First-principles data

DFT (r2SCAN) run on TiCoNiSi (F4̄3m) (remark: With all its spins parallel, the crystal lies 52 meV per spin above this order in r2SCAN, which is far more than in the model. So its spins don't follow the model, and none of these values can be relied on) finished: mean spins with what they induce (Co) = 1.53 μB
hybrid DFT (HSE06) run on CsAg3Ca4F12 (Im-3) finished: computed least direct gap = 4.53 eV, computed band gap with spin-orbit coupling = 4.42 eV